compound, space group, system, functional, remark, result, experiment
chalcopyrite BeSiAs2, I-42d, "Se substituting for As, 1 in 16", r2SCAN, doubtful, net spin moment of the cell 0.331 μB; largest spin moment on one atom 0.029 μB, -
WMo2CrN4, No. 164, -, LDA, -, lattice constant a 2.799 Å; lattice constant c 10.96 Å; density 10.81 g/cm³; mean distance to the nearest neighbour 2.102 Å; shortest distance between two atoms 2.044 Å, -
HgZn3Se2Te2, No. 25, "neutral vacancy on the Zn sublattice (VZn) (site 3 of 3), 32 atoms per supercell", PBE+D3, -, net spin moment of the cell 0.000 μB; largest spin moment on one atom 0.000 μB, -
InGaAl2P4, No. 156, "(11-20) face, film 7.8 angstroms in thickness", HSE06@PBE, -, electron affinity 3.5 eV, -
bcc W, -, "(111) face, film 10.9 angstroms in thickness", PBEsol, -, density of states within about 0.2 eV of the Fermi level 0.480 states/eV per atom, -
InGaAl2O6, No. 164, -, PET-MAD-S 1.6+D3(BJ) (machine-learned potential), -, volume 10 Å³ per atom, -
hexagonal ZnSe, -, "(10-10) face, film 3.4 angstroms in thickness", HSE06@PBE, -, theoretical smallest direct gap 3.297 eV, "bulk ZnSe (wurtzite, P63mc): band gap 2.8 eV"
MoVS3Se, No. 156, -, vdW-DF, -, density of states within about 0.4 eV of the Fermi level 0.245 states/eV per atom; spin polarisation near the Fermi level -18.19 %; largest spin moment on one atom 0.813 μB, -
AlSc2N3, Immm, "(001) surface, 9.2 Å film", PET-MAD-S 1.6 (machine-learned potential), -, surface energy 3.0 J/m², -
rutile MnF2, No. 136, -, LAK, -, largest spin moment on one atom 4.602 μB, "ordered moment 5 μB (rutile, for Mn)"
alpha-SrSi2, -, "Ga incorporated on the Si sublattice (GaSi), site fraction 1/16", PBE, doubtful: it includes the strain energy of another functional's geometry, substitution energy -0.2 eV, -
alpha-GeTe, No. 160, "Sb incorporated on the Te sublattice (SbTe), site fraction 1/16", r2SCAN, -, lattice constant a 4.149 Å; mean distance from the doped site to its 6 nearest neighbours 2.963 Å; change in volume per atom -0.737 %, -
HfMoWTiO8, No. 47, -, AM05+U, doubtful: it includes the strain energy of another functional's geometry, energy of mixing from HfW2TiO8 and HfMo2TiO8 in the Pmmm structure -12.23 meV/atom, -
Cs2FCl, No. 166, "ε_biaxial = -1.2%, strain plane (0001) in the ordered-cell basis", PBEsol, -, lattice constant a 4.427 Å; lattice constant c 22.82 Å, -
GaAl4N5, C2/m, "(100) surface, 4.2 Å film", PBE, -, mean distance to the nearest neighbour 1.818 Å; distance between the film's outermost nuclei 3.127 Å; shortest distance between two atoms 1.762 Å, -
PbSnSTe, No. 160, "(11-20) face, film 8.6 angstroms in thickness", HSE06, -, theoretical band gap 1.3 eV, -